When NiCrO4 (space group C2/m) is calculated with HSE06, the computed band gap is 3.19 eV.
We ran HSE06 on CsRe(H3PO4)(HPO4)2 (space group P-1) and found that its computed band gap is 3.34 eV.
We ran r²SCAN on Co4PtAl5 (space group P4/mmm) and found that its computed band gap is 0.00 eV.
We ran HSE06 on Sr2RhIr3Si4 (space group P-4m2) and found that its computed band gap is 0.00 eV.